Simulation summary

- reaction H2* → 2 H* on Ru(0001) precovered with 1.3 cymene per nm², 1.59 nm² cell, cymene: p-cymene: RPBE//rev-vdW-DF2 (remark: any barrier to entering the layer is left out; the top lies below the separated reactants or products) TS energy vs. gas-phase reactant -0.21 eV
- reaction MoCp2Cl2* → MoCpCl2* + (Cp)* on Mo(110) precovered with 6.8 Cl per nm², slab area 1.75 × 10⁻¹⁴ cm² per cell: r2SCAN+rVV10//rev-vdW-DF2 (remark: the same calculation in rev-vdW-DF2 missed its lab check on clean surfaces' barriers; the path may rise further; any barrier to entering the layer is left out; only an estimate, as no saddle converged) TS energy vs. gas-phase reactant -0.35 eV